DFT results

formula; symmetry; system; method; remark; result
c-Si; -; substitutional C impurity neighboring a substitutional Sb impurity, charge 0, spin 1/2, about C3v symmetry, nucleus: Si with 1 C at 1.94 Å and 3 Si at 2.36 to 2.41 Å, 1.94 Å from the atom with the most spin, mean of 3 alike; HSE06; -; "spin density integrated over the atom's Voronoi cell 0.013 electrons; site-projected net spin of s character (PAW sphere) -0.001 electrons; integrated p spin density inside the atomic PAW sphere -0.002 electrons; d-orbital spin population in the atom's PAW sphere 0.004 electrons"
a-InGaZnO4 with an OH site density of 6.9 sites/nm²; -; "reaction HfCl4 → HfCl3* + Cl* at a full inhibitor layer of (dimethylamino)trimethylsilane (bound by SiMe3(NMe2) + H* → SiC3H9* + C2H7N; 3.4 per nm²), 10 Pa gas pressure, 1.16 nm² cell"; transition-state theory on ωB97M-V//r2SCAN+rVV10; "not checked against measurements; from a constrained structure, not a true saddle; one patch of a glass that a learned potential made; the product can fall back, so it assumes a further step that takes 1 s; the slab has a lower form; with estimated vibrations"; "log10 of the net turnover frequency in s⁻¹ at 150 °C, neglecting competing reactions -19.0; log10 of the net turnover frequency in s⁻¹ at 250 °C, neglecting competing reactions -18.0; log10 of the net turnover frequency in s⁻¹ at 350 °C, neglecting competing reactions -17.4"
gas-phase reaction IrF → Ir + F; -; -; CCSD(T)//PBE0-D3(BJ); "not checked against measurements; spin-orbit coupling is treated only roughly; the program warned about an electronic state"; bond dissociation enthalpy at 298 K 319.4 kJ/mol
elementary step CH2C(CH)N* + * → CH2CCH* + N* on θ-CuAl2(001) with Al termination; -; -; harmonic transition-state theory on optB88-vdW//rev-vdW-DF2; "the same calculation in rev-vdW-DF2 missed its lab check on barriers; the surface itself rearranges"; "200 °C forward rate constant, log10(k/s⁻¹) -0.1; 300 °C forward rate constant, log10(k/s⁻¹) 2.3; 400 °C forward rate constant, log10(k/s⁻¹) 4.0"
SiO2 on Si(001) (model 2); -; "O atom (bonded to 2 Si at 1.64 to 1.66 Å with an angle of 137°; 2.9 Å from the defect's centre; 1.2 Å into the amorphous SiO2 from the interface) at a regular Si-Si bond with added NH (charge 0; 1.4 Å into the Si from the interface) in a stack"; r2SCAN ΔSCF on HSE06 geometries; "atoms' shifts narrowly missed their lab check; one small model of the interface"; O 1s binding energy shift relative to the average inside the defect-free amorphous SiO2 -0.35 eV
wurtzite GaN; -; Sb incorporated on the Ga sublattice, [defect] = 1×10²⁰ cm⁻³, q = +2, ignoring scattering from mobile carriers; HSE06 (partly with r2SCAN force constants) + T-matrix and Boltzmann transport; the same calculation in r2SCAN missed its lab check on dopants that give free carriers; "average mass-only phonon-defect scattering rate at 1 THz 0.026 ns⁻¹; average mass-only phonon-defect scattering rate at 1.5 THz 0.15 ns⁻¹; average mass-only phonon-defect scattering rate at 2 THz 0.55 ns⁻¹; average mass-only phonon-defect scattering rate at 3 THz 5.2 ns⁻¹; average mass-only phonon-defect scattering rate at 4 THz 43 ns⁻¹; average mass-only phonon-defect scattering rate at 6 THz 23 ns⁻¹"
reaction RuCp2* → Ru(Cp)* + (Cp)* on Ru(0001) precovered with 1.9 (Cp) per nm²; -; in-plane cell area 1.59 nm²; harmonic transition-state theory on RPBE//rev-vdW-DF2; "DFT didn't follow the whole path; may be too fast, as any rise to the separated fragments isn't counted; the reactant is unbound in this method, so this means little"; "200 °C forward rate constant, log10(k/s⁻¹) -11.0; 300 °C forward rate constant, log10(k/s⁻¹) -6.9; 400 °C forward rate constant, log10(k/s⁻¹) -4.0"
MFM capacitor at 0 V (ferroelectric: tetragonal P4mm BaTiO3 (001), both electrodes: Al (001)); -; 17 cation planes thick, ending in BaO, fcc Al strained to fit the film, abrupt single-domain model, planes counted from the interface that the polarization points away from; r2SCAN+rVV10; "not checked against measurements; an electrode reconstructed"; "polar cation–anion off-centring along the film normal in cation layer 13 -0.09 Å; polar cation–anion off-centring along the film normal in cation layer 14 -0.15 Å; polar cation–anion off-centring along the film normal in cation layer 15 -0.16 Å; polar cation–anion off-centring along the film normal in cation layer 16 -0.20 Å; polar cation–anion off-centring along the film normal in cation layer 17 -0.53 Å"
zinc-blende SiGe; F-43m; interstitial C, an ordered alloy, charge 0, C2v symmetry, local vibrational mode: the 2nd highest of 3, mainly a stretch of Ge-C; RPBE at r2SCAN's lattice; -; ω_harm (64-site cell, 1 k-point) 737 cm-1
reaction Rh(Me-amd)(CO)* → Rh(Me-amd)* + CO* on Al/Rh-terminated RhAl(110); -; Me-amd: N,N'-dimethylacetamidinate; RPBE//rev-vdW-DF2; this method puts whole depositions too far uphill; reaction energy at infinite separation of the adsorbed species 0.46 eV
non-crystalline In-Ga oxide of metal composition In:Ga = 1:2; -; "O atom (bonded to 2 In and 1 Ga; 3.03 Å from the defect) at interstitial H (charge +1; as a hydroxyl; nearest metals Ga at 2.5 Å, In at 2.6 Å, In at 2.6 Å, In at 2.9 Å and In at 2.9 Å)"; r2SCAN; "such values missed their lab check; a learned potential made the glass; includes a lasting rearrangement of the glass"; "nuclear quadrupole coupling constant C_Q of ¹⁷O 4.75 MHz; asymmetry parameter of the nuclear quadrupole interaction 0.54"
B3 AlAs; -; interstitial Ru; G0W0@r2SCAN + r2SCAN relaxation energies; "a lower state may be missing; less sure for a partly filled d or f shell; not converged with the cell's size; not checked against measurements"; (1+/2+) charge transition level above the VBM 0.76 eV